DFT results

## porous OSG (SiCOH) with CH3/Si = 2/3 (Si27C18O45H54 cell), reaction Si-O + HCl → Si-Cl + H-O of one molecule with one Si-O bond, single typical site: bond length 1.61 Å, Si under attack with 4 O neighbors, departing O with 2 Si neighbors and a bond angle of 149°
r2SCAN+rVV10 results
remark: this method missed its lab check on reaction energies; the glass is a bond-switching model
free energy of reaction (each gas at 1 bar, 25 °C): 1.15 eV
free energy of reaction (each gas at 1 bar, 400 °C): 1.72 eV
free energy of reaction (each gas at 1 bar, 900 °C): 2.44 eV

## hydrogenated amorphous silicon nitride (SiN:H) with 20% H (modelled as Si44N62H26), reaction Si-N + HF → Si-F + H-N of one molecule with one Si-N bond, at one 1.78 Å bond picked for a low transition state, with the attacked Si bonded to 4 N, and the leaving N to 1 H and 2 Si at angles of 112° and 133° to the bond
r2SCAN+rVV10 results
remark: this method missed its lab check on reaction energies; the glass is a bond-switching model; the attacked bond doesn't fully break
free energy of reaction (each gas at 1 bar, 25 °C): -0.15 eV
free energy of reaction (each gas at 1 bar, 400 °C): 0.45 eV
free energy of reaction (each gas at 1 bar, 900 °C): 1.23 eV

## hydrogen-free silicon oxycarbide glass with 9 atomic percent carbon (simulated as Si42C10O64), reaction Si-O + H2 → Si-H + H-O of one molecule with one Si-O bond, single typical site: bond length 1.61 Å, Si under attack with 4 O neighbors, departing O with 2 Si neighbors and a bond angle of 129°
r2SCAN+rVV10 results
remark: this method missed its lab check on reaction energies; the glass is a bond-switching model; the attacked bond doesn't fully break
free energy of reaction (each gas at 1 bar, 25 °C): 2.03 eV
free energy of reaction (each gas at 1 bar, 400 °C): 2.53 eV
free energy of reaction (each gas at 1 bar, 900 °C): 3.20 eV

## amorphous hydrogenated silicon carbonitride (a-SiCN:H) containing 39 at.% hydrogen (Si36N22C28H54 model), reaction Si-CH3 + H2S → Si-SH + CH4 of one molecule with one Si-CH3 bond, 1.87 Å bond selected for a low-energy activated complex, first shell of 1 N and 3 C for the attacked Si, 3 H and 1 Si for the leaving C, Si–C–neighbor angles 111°, 111°, 112°
r2SCAN+rVV10 results
remark: this method missed its lab check on reaction energies; the glass is a bond-switching model
free energy of reaction (each gas at 1 bar, with the by-product removed to the gas, 25 °C): -0.75 eV
free energy of reaction (each gas at 1 bar, with the by-product removed to the gas, 400 °C): -0.69 eV
free energy of reaction (each gas at 1 bar, with the by-product removed to the gas, 900 °C): -0.60 eV